Calculated properties

AuCuSn<sub>2</sub> [P-6m2] by PBE -> mean atomic volume 22 Å³/atom
HfSiN<sub>2</sub>O [Cm] by SevenNet-0 (machine-learned potential) -> mean atomic volume 14 Å³/atom